Calculated properties

free-standing (-111) slab of monoclinic (P21/c) HfO2 with 6 cation layers, 2 substitutional Gd (Hf site, second cation layer) and 1 V_O per 44 Å² supercell, clean slab; r2SCAN+rVV10 (remark: not checked against measurements; includes a move of the O vacancy to the surface); mean change on doping in the bond vectors of cation layer 1 (counted from the face near the dopants): 0.80 Å; mean change on doping in the bond vectors of cation layer 2 (counted from the face near the dopants): 0.51 Å; mean change on doping in the bond vectors of cation layer 3 (counted from the face near the dopants): 0.23 Å; mean change on doping in the bond vectors of cation layer 4 (counted from the face near the dopants): 0.11 Å; mean change on doping in the bond vectors of cation layer 5 (counted from the face near the dopants): 0.06 Å; mean change on doping in the bond vectors of cation layer 6 (counted from the face near the dopants): 0.04 Å
free-standing (-111) slab of monoclinic (P21/c) ZrO2 with 6 cation layers, 2×1, bare, 1 Si for Zr per cell (89 Å²), dopants in the middle layers of the film; r2SCAN+rVV10 (remark: not checked against measurements); mean change on doping in the bond vectors of cation layer 1 (counted from the surface, mean of both faces): 0.06 Å; mean change on doping in the bond vectors of cation layer 2 (counted from the surface, mean of both faces): 0.08 Å; mean change on doping in the bond vectors of cation layer 3 (counted from the surface, mean of both faces): 0.16 Å
freestanding ZrO2 membrane with (001) faces and 6 cation layers, derived from the antipolar orthorhombic Pbca polymorph, bare slab with 2 Al replacing Zr in the second cation layer and 1 oxygen vacancy per 53 Å² in-plane cell, indices in the 10.1 × 5.3 × 5.1 Å basis; r2SCAN+rVV10 (remark: not checked against measurements; includes a lasting rearrangement of the host); mean change on doping in the bond vectors of cation layer 1 (counted from the face near the dopants): 0.64 Å; mean change on doping in the bond vectors of cation layer 2 (counted from the face near the dopants): 0.79 Å; mean change on doping in the bond vectors of cation layer 3 (counted from the face near the dopants): 0.26 Å; mean change on doping in the bond vectors of cation layer 4 (counted from the face near the dopants): 0.06 Å; mean change on doping in the bond vectors of cation layer 5 (counted from the face near the dopants): 0.04 Å; mean change on doping in the bond vectors of cation layer 6 (counted from the face near the dopants): 0.03 Å
a free-standing (-111) film of 6 cation layers cut from monoclinic (P21/c) Hf0.5Zr0.5O2, Hf and Zr in alternate planes, bare, doped with 2 Y for Hf and 1 O vacancy per 44 Å² cell, dopants in the outermost cation layer; r2SCAN+rVV10 (remark: not checked against measurements); mean change on doping in the bond vectors of cation layer 1 (counted from the face near the dopants): 0.45 Å; mean change on doping in the bond vectors of cation layer 2 (counted from the face near the dopants): 0.08 Å; mean change on doping in the bond vectors of cation layer 3 (counted from the face near the dopants): 0.02 Å; mean change on doping in the bond vectors of cation layer 4 (counted from the face near the dopants): 0.01 Å; mean change on doping in the bond vectors of cation layer 5 (counted from the face near the dopants): 0.00 Å; mean change on doping in the bond vectors of cation layer 6 (counted from the face near the dopants): 0.00 Å
a free-standing (-111) film of 6 cation layers cut from monoclinic (P21/c) Hf0.5Zr0.5O2, Hf and Zr in alternate planes, with 2 H2O taken up on each face, doped with 1 La for Hf and 1 interstitial H per 44 Å² cell, dopants in the middle layers; r2SCAN+rVV10 (remark: not checked against measurements; sensitive to the arrangement of H); mean change on doping in the bond vectors of cation layer 1 (counted from the face with the higher vacuum level before doping): 0.08 Å; mean change on doping in the bond vectors of cation layer 2 (counted from the face with the higher vacuum level before doping): 0.15 Å; mean change on doping in the bond vectors of cation layer 3 (counted from the face with the higher vacuum level before doping): 0.26 Å; mean change on doping in the bond vectors of cation layer 4 (counted from the face with the higher vacuum level before doping): 0.08 Å; mean change on doping in the bond vectors of cation layer 5 (counted from the face with the higher vacuum level before doping): 0.03 Å; mean change on doping in the bond vectors of cation layer 6 (counted from the face with the higher vacuum level before doping): 0.02 Å